Calculated properties

pseudomorphic Ti/Al(111) by RPBE (remark: the same calculation in r2SCAN+rVV10 missed its lab check on wetting) => formation energy per atom of monolayer 1 relative to the unstrained bulk metal (negative = wetting) 0.34 eV, ΔE_f (ML 2) per atom vs. unstrained bulk metal -0.05 eV, ΔE_f (ML 3) per atom vs. unstrained bulk metal 0.06 eV, Δγ = (E_ML/sub − E_sub − N E_bulk)/A 0.75 J m-2, adsorption energy per atom of the first monolayer, free-atom reference (positive = exothermic) 4.48 eV, energy of the substrate-capped first monolayer relative to the uncapped overlayer, per film atom -0.79 eV
pseudomorphic Os/Pt(110) by r2SCAN+rVV10 (remark: this method missed its lab check on wetting; the slab's magnetism may be an artefact) => formation energy per atom of monolayer 1 relative to the unstrained bulk metal (negative = wetting) 1.24 eV, Δγ = (E_ML/sub − E_sub − N E_bulk)/A 1.83 J m-2, adsorption energy per atom of the first monolayer, free-atom reference (positive = exothermic) 7.32 eV, energy of the substrate-capped first monolayer relative to the uncapped overlayer, per film atom -0.66 eV
pseudomorphic Ru/Ag(111) by RPBE (remark: the same calculation in r2SCAN+rVV10 missed its lab check on wetting) => formation energy per atom of monolayer 1 relative to the unstrained bulk metal (negative = wetting) 1.90 eV, ΔE_f (ML 2) per atom vs. unstrained bulk metal -0.12 eV, ΔE_f (ML 3) per atom vs. unstrained bulk metal 0.30 eV, Δγ = (E_ML/sub − E_sub − N E_bulk)/A 3.96 J m-2, adsorption energy per atom of the first monolayer, free-atom reference (positive = exothermic) 4.08 eV, energy of the substrate-capped first monolayer relative to the uncapped overlayer, per film atom -0.48 eV
pseudomorphic Re/Al(111) by r2SCAN+rVV10 (remark: this method missed its lab check on wetting) => formation energy per atom of monolayer 1 relative to the unstrained bulk metal (negative = wetting) 1.06 eV, ΔE_f (ML 2) per atom vs. unstrained bulk metal -0.46 eV, ΔE_f (ML 3) per atom vs. unstrained bulk metal 0.30 eV, Δγ = (E_ML/sub − E_sub − N E_bulk)/A 2.46 J m-2, adsorption energy per atom of the first monolayer, free-atom reference (positive = exothermic) 6.90 eV, energy of the substrate-capped first monolayer relative to the uncapped overlayer, per film atom -1.09 eV
pseudomorphic V on monolayer h-BN by r2SCAN+rVV10 (remark: this method missed its lab check on wetting) => formation energy per atom of monolayer 1 relative to the unstrained bulk metal (negative = wetting) 1.50 eV, ΔE_f (ML 2) per atom vs. unstrained bulk metal 0.43 eV, ΔE_f (ML 3) per atom vs. unstrained bulk metal 0.25 eV, Δγ = (E_ML/sub − E_sub − N E_bulk)/A 4.43 J m-2, adsorption energy per atom of the first monolayer, free-atom reference (positive = exothermic) 3.42 eV
pseudomorphic Ni on Au(111) by DFT (PBEsol) (remark: the same calculation in r2SCAN+rVV10 missed its lab check on wetting) => formation energy per atom of monolayer 1 relative to the unstrained bulk metal (negative = wetting) 1.09 eV, ΔE_f (ML 2) per atom vs. unstrained bulk metal 0.32 eV, ΔE_f (ML 3) per atom vs. unstrained bulk metal 0.51 eV, Δγ = (E_ML/sub − E_sub − N E_bulk)/A 2.42 J m-2, adsorption energy per atom of the first monolayer, free-atom reference (positive = exothermic) 4.37 eV, energy of the substrate-capped first monolayer relative to the uncapped overlayer, per film atom -0.69 eV
pseudomorphic Re/Ag(111) by rev-vdW-DF2 (remark: the same calculation in r2SCAN+rVV10 missed its lab check on wetting) => formation energy per atom of monolayer 1 relative to the unstrained bulk metal (negative = wetting) 2.23 eV, ΔE_f (ML 2) per atom vs. unstrained bulk metal -0.72 eV, ΔE_f (ML 3) per atom vs. unstrained bulk metal 0.48 eV, Δγ = (E_ML/sub − E_sub − N E_bulk)/A 4.88 J m-2, adsorption energy per atom of the first monolayer, free-atom reference (positive = exothermic) 5.86 eV, energy of the substrate-capped first monolayer relative to the uncapped overlayer, per film atom -0.46 eV
pseudomorphic V/Rh(111) by rev-vdW-DF2 (remark: the same calculation in r2SCAN+rVV10 missed its lab check on wetting) => formation energy per atom of monolayer 1 relative to the unstrained bulk metal (negative = wetting) -0.05 eV, ΔE_f (ML 2) per atom vs. unstrained bulk metal -0.16 eV, ΔE_f (ML 3) per atom vs. unstrained bulk metal 0.14 eV, Δγ = (E_ML/sub − E_sub − N E_bulk)/A -0.12 J m-2, energy of the substrate-capped first monolayer relative to the uncapped overlayer, per film atom -1.11 eV